* AuCuSn8 in C222, +3% shear strain between [100] and [001]: PET-OMat-S (machine-learned potential) E_strain 1.351 meV atom⁻¹, shear stress σ_s 0.574 GPa
* Rb2Ca2AsSb in P4mm, +1.5% biaxial strain in the (001) plane, other dimensions held: LDA E_strain 2.471 meV atom⁻¹, average in-plane stress (σ_xx + σ_yy)/2 (tensile > 0) 0.720 GPa
* alpha-stannous oxide, (001) in-plane biaxial strain of +0.5%: PBE+D3(BJ) E_strain 0.350 meV atom⁻¹, average in-plane stress (σ_xx + σ_yy)/2 (tensile > 0) 0.816 GPa
* Ni₂PtCo₉ in P4/mmm, (001) in-plane biaxial strain of +4.5%: EAM (force field) E_strain 13.82 meV atom⁻¹, average in-plane stress (σ_xx + σ_yy)/2 (tensile > 0) 3.227 GPa
* wurtzite indium(III) phosphide in P6₃mc, +3.6% [0001] uniaxial strain: GFN1-xTB (tight binding) E_strain 10.66 meV atom⁻¹, uniaxial stress (+ tensile, − compressive) 3.591 GPa
* L12 AgAu3 in Pm-3m, +1.5% biaxial strain in the (001) plane, other dimensions held: EAM (force field) E_strain 7.149 meV atom⁻¹, average in-plane stress (σ_xx + σ_yy)/2 (tensile > 0) 4.328 GPa
* AuPd in R3̄m, (0001) in-plane biaxial strain of +2.25%: EAM (force field) E_strain 9.765 meV atom⁻¹, average in-plane stress (σ_xx + σ_yy)/2 (tensile > 0) 4.147 GPa
* PtCo₃GeSi₃ in R3, (0001) in-plane biaxial strain of +2.4%: PET-MAD-S 1.6 (machine-learned potential) E_strain 9.477 meV atom⁻¹, average in-plane stress (σ_xx + σ_yy)/2 (tensile > 0) 4.989 GPa